Computed values

Crystal	Symmetry	Theory	Magnetic moment per atom [μB/atom]
LiOsWO6	P-421m	r²SCAN	0.00
Ni2Al2Si	P-3m1	r²SCAN	0.00
MgGa2S4	I-4	r²SCAN	0.00
LiBaSeF	P4/nmm	HSE06	0.00
YRh2B2C	I4/mmm	r²SCAN	0.00
LaGd4N5	R-3m	r²SCAN	2.80
Cs3NaTe	Cmc21	PBE	0.00
Al(HF2)F2	P21/c	r²SCAN	0.00